Computed values

[PBE+D3] BGaAlP3 (Imm2, orthorhombic): computed band gap E_g = 0.73 eV
[GGA-PBEsol] SnNaSb (P63mc, hexagonal), (10-10) surface, slab thickness = 14.9 Å: average nearest-neighbor distance = 2.973 Å, z_max − z_min of the slab's atomic positions = 14.12 Å, minimum interatomic distance = 2.833 Å
[GGA-PBEsol] Mg4Se3Te (Cm, monoclinic), (010) surface, slab thickness = 6.4 Å: average nearest-neighbor distance = 2.546 Å, z_max − z_min of the slab's atomic positions = 4.895 Å, minimum interatomic distance = 2.493 Å
[PET-OMat-S (machine-learned potential)] YNaS2 (R-3m, rhombohedral), (11-20) surface, slab thickness = 4.0 Å: surface energy σ = 0.62 J/m^2
[revPBE] Ti5SiN8 (I-4), neutral Si-on-Ti antisite (site 1 of 2), 28-atom cell, from the pure elements (remark: doubtful: it includes the strain energy of another functional's geometry): defect formation energy = 0.80 eV
[WC] low quartz (SiO2), (0001) surface, slab thickness = 9.1 Å: electron affinity χ = 4.61 eV; vs experimental value: SiO2 (amorphous): electron affinity = 0.9 eV (298 K)
[GGA-PBEsol] anatase TiO2 (I41/amd, tetragonal), (110) surface, slab thickness = 4.0 Å: surface energy σ = 1.59 J/m^2; vs experimental value: TiO2 (anatase, I41/amd): mean surface energy = 0.7 J/m²
[PBE+rVV10L] Zr2MgO5 (Cmcm, orthorhombic), (001) surface, slab thickness = 5.2 Å: electron affinity χ = 2.02 eV
[HSE06] tetragonal TiBaO3: computed largest spacing between adjacent energy levels near the Fermi level = 3.320 eV, computed energy gap between occupied and unoccupied states = 3.320 eV; vs experimental value: band gap = 3.2 eV (undoped)
[GGA-PBEsol] MoPt2 (Immm), (010) surface, 5.9 Å film: surface energy σ = 3.18 J/m^2
[PBE+D3(BJ)] NbSe2 (P63/mmc), sheet, 4 layers (remark: doubtful): electron work function = 5.57 eV
[PET-OMat-S (machine-learned potential)] WNbCN (P3m1, trigonal), (11-20) surface, slab thickness = 8.7 Å: surface energy σ = 3.00 J/m^2
[PET-OMat-S (machine-learned potential)] AuCo (P4/mmm, tetragonal): compression modulus = 152 GPa
[PET-OMat-S (machine-learned potential)] Mo2NbWTa2C3N3 (Cm, monoclinic): compression modulus = 324 GPa
[GGA-PBE] TiK2F6 (P-3m1, trigonal), substitutional Ca impurity at the K site, 1 of 6 replaced: doped-site bond distance d_avg, averaged over the 12 nearest neighbours = 2.954 Å, change in cell volume per atom = -0.413 %
[MS2] BAlAsBi (R3m, rhombohedral), (11-20) surface, slab thickness = 3.9 Å: valence band maximum below the vacuum level = 5.20 eV
[r2SCAN+D3(BJ)-ATM] AlGa2As3 (Imm2, orthorhombic), (100) surface, slab thickness = 8.0 Å: electron affinity χ = 4.00 eV
[GGA-PBEsol] PbTlI3 (Cmcm, orthorhombic): E_f = -0.79 eV per atom
[rev-vdW-DF2] PbO (Pmn21, orthorhombic): lattice parameter a = 3.528 Å, unit-cell parameter b = 6.056 Å, ρ_calc = 9.715 g/cm3, average nearest-neighbor distance = 2.250 Å, mean spacing of neighbouring layers = 6.056 Å; vs experimental value: PbO (litharge (tetragonal), P4/nmm): density = 9.3 g/cm³
[AM05] NiCoFe2 (P4/mmm, tetragonal), (110) surface, slab thickness = 4.1 Å (remark: doubtful: the cells may differ in a second way, such as a distortion that only some of them made, so their differences needn't come from the stated change): DOS within ~0.2 eV of E_F = 0.823 states/eV per atom, spin polarisation of the electronic states near the Fermi level = -61.21 %, largest single-site spin moment (m_max) = 2.944 μ_B
[SevenNet-l3i5+D3(BJ) (machine-learned potential)] Hf2AlRbS4O2 (Cmmm, orthorhombic): E_f = -1.86 eV per atom
[GGA-PBE] D023-Ga3Zr, (100) surface, slab thickness = 6.0 Å: surface energy σ = 1.29 J/m^2
[GGA-PBEsol] Cr2ZnO4 (Fd-3m, cubic), neutral O vacancy defect, supercell size: 28 atoms (remark: not the ground state): total spin magnetic moment of the cell = 24 μ_B, largest single-site spin moment (m_max) = 2.850 μ_B
[r²SCAN] R8 Si (R-3, rhombohedral), neutral interstitial H atom, supercell size: 32 atoms (remark: doubtful): total spin magnetic moment of the cell = 0.120 μ_B, largest single-site spin moment (m_max) = 0.006 μ_B
[GGA-PBEsol] Nb3ZrC2N2 (P3m1, trigonal): wavenumber of the lowest-lying optical phonon at the Brillouin zone centre (negative if imaginary) = 111.0 1/cm
[r²SCAN] α-cristobalite-like CO2: computed minimum direct energy gap = 7.548 eV
[rVV10] BiSnSbTe4 (C2/m, monoclinic), atomically thin sheet, 2 layers thick: m_e* = 0.10 mₑ
[GGA-PBE] SnSeS, atomically thin sheet (remark: doubtful: it includes the strain energy of another functional's geometry): mixing energy relative to isostructural SnS2 and SnSe2 sheets = 6.252 meV atom⁻¹
[SevenNet-l3i5 (machine-learned potential)] TiHfB2 (P21/m, monoclinic), neutral Ti vacancy defect, vs. pure elements, 32 atoms/cell: defect formation energy = 4.11 eV
[r2SCAN+rVV10] GaAl3B2As4P2 (Cm) (remark: doubtful: it includes the strain energy of another functional's geometry): mixing energy relative to GaAl3B2P6 and GaAl3B2As6 in the Cm structure = 5.265 meV atom⁻¹
[r²SCAN] PdSr2O3 (Immm, orthorhombic): computed band gap E_g = 0.53 eV
[PET-OMAD-S (machine-learned potential)] W2SSe3 (P-6m2), neutral Se vacancy (site 1 of 3), 36-atom cell, from the pure elements (remark: doubtful: it includes the strain energy of another functional's geometry): defect formation energy = 3.16 eV